DFT results

Ga2AlPAs2 (space group I-4m2) (+1.6% biaxial strain in the (001) plane) was studied in PET-OMAD-S (machine-learned potential), where its E_strain equals 3.460 meV/atom and its avg. in-plane stress (+ = tension) equals 1.566 GPa.

chalcopyrite CuBS2 (under biaxial strain of +2.25% in the (100) plane) was studied in r²SCAN+D3(BJ)-ATM, where its E_strain equals 8.162 meV/atom and its avg. in-plane stress (+ = tension) equals 4.101 GPa.

rock-salt MgO (+3.6% biaxial strain in (110), no Poisson relaxation) was studied in DFT (PBEsol), where its E_strain equals 26.74 meV/atom and its avg. in-plane stress (+ = tension) equals 12.45 GPa.

Within PET-MAD-S 1.6 (machine-learned potential), K2CaCdSb2 (space group P-4m2, #115) (ε_[100] = +2.4%, uniaxial) is found to have an E_strain of 2.488 meV/atom and a uniaxial stress σ (positive in tension) of 0.958 GPa.

Within r²SCAN+D3(BJ), alpha-V2O5 (+3% biaxial strain in (100), no Poisson relaxation) is found to have an E_strain of 11.54 meV/atom and an avg. in-plane stress (+ = tension) of 4.548 GPa.

Within r2SCAN meta-GGA, Ag3AlGa2O6 (space group C2/m, #12) (ε_[001] = -1%, uniaxial) is found to have an E_strain of 0.562 meV/atom and a uniaxial stress σ (positive in tension) of -1.511 GPa.

Within r2SCAN meta-GGA, ε-Bi2O3 (under biaxial strain of +1.5% in the (100) plane) is found to have an E_strain of 2.275 meV/atom and an avg. in-plane stress (+ = tension) of 1.301 GPa.

Within DFT-LDA, K2Na2OSe (space group P4mm, #99) (under biaxial strain of -0.8% in the (100) plane) is found to have an E_strain of 0.626 meV/atom and an avg. in-plane stress (+ = tension) of -0.616 GPa.

SrW2O6 (space group C2/m, #12) (-1.5% biaxial strain in (001), no Poisson relaxation) was studied in DFT (PBEsol) (remark: doubtful: two programs disagree under PBEsol), where its E_strain equals 6.873 meV/atom.

Within DFT (PBEsol), Bi4O7 (space group P-1, #2) (under biaxial strain of +1.5% in the (100) plane) is found to have an E_strain of 3.584 meV/atom and an avg. in-plane stress (+ = tension) of 2.406 GPa.

Within mBEEF, beta-cristobalite SiO2 (space group I-42d, #122) (ε_[110] = -2%, uniaxial) is found to have an E_strain of 1.376 meV/atom and a uniaxial stress σ (positive in tension) of -0.997 GPa.

Within PET-OMat-S+D3(BJ) (machine-learned potential), MgGaAlSeS2Te (space group P1, #1) (under biaxial strain of -1.6% in the (001) plane) is found to have an E_strain of 1.802 meV/atom and an avg. in-plane stress (+ = tension) of -0.731 GPa.

MgCu2In2S5 (space group Cm, #8) (under biaxial strain of +1.5% in the (010) plane) was studied in r²SCAN+D4, where its E_strain equals 3.619 meV/atom and its avg. in-plane stress (+ = tension) equals 1.806 GPa.

Ag3SO4F (space group P-43m, #215) (ε_[110] = -2%, uniaxial) was studied in TM, where its E_strain equals 0.434 meV/atom and its uniaxial stress σ (positive in tension) equals -0.505 GPa.

Within rVV10, AuGaTe2 (space group P1, #1) (under biaxial strain of +1% in the (001) plane) is found to have an E_strain of 1.143 meV/atom and an avg. in-plane stress (+ = tension) of 0.589 GPa.

Rb2SeCl4IBr (space group I4mm) (+1.5% shear strain between [100] and [001]) was studied in r2SCAN meta-GGA, where its E_strain equals 0.153 meV/atom and its shear component of the stress tensor equals 0.119 GPa.

CsRbTl2Hg2S4 (space group P2, #3) (under biaxial strain of -0.5% in the (001) plane) was studied in DFT (PBEsol), where its E_strain equals 0.089 meV/atom and its avg. in-plane stress (+ = tension) equals -0.084 GPa.

Cu3Ti-type Cu3Sn (under biaxial strain of -3.6% in the (010) plane) was studied in HISS (remark: doubtful), where its E_strain equals 16.81 meV/atom.

Within optB88-vdW, Li2Ga2S3Se (space group C2, #5) (shear strain of +4.5% between the [001] and [010] directions) is found to have an E_strain of 3.201 meV/atom and a shear component of the stress tensor of 1.079 GPa.

Within PET-MAD-S 1.6 (machine-learned potential), MgCd2S3 (space group P-3m1) (+4.5% biaxial strain in the (0001) plane) is found to have an E_strain of 32.76 meV/atom and an avg. in-plane stress (+ = tension) of 5.707 GPa.

Within r2SCAN meta-GGA, Cd3SnSe4 (space group I-42m, #121) (+2% [100] uniaxial strain, lateral dimensions fixed) is found to have an E_strain of 2.091 meV/atom and a uniaxial stress σ (positive in tension) of 1.069 GPa.

Within r2SCAN meta-GGA, beta-HfMo2O8 (space group C2/c) (-3% uniaxial strain along [100]) is found to have an E_strain of 3.576 meV/atom and a uniaxial stress σ (positive in tension) of -2.806 GPa.

Within PET-OMat-S (machine-learned potential), GeSi2 (space group P3m1, #156) (ε_[0001] = -2.4%, uniaxial) is found to have an E_strain of 6.147 meV/atom and a uniaxial stress σ (positive in tension) of -3.862 GPa.

Within SOGGA11, FeSi-type RuSi (space group P213) (+1% uniaxial strain along [110]) is found to have an E_strain of 0.956 meV/atom and a uniaxial stress σ (positive in tension) of 2.369 GPa.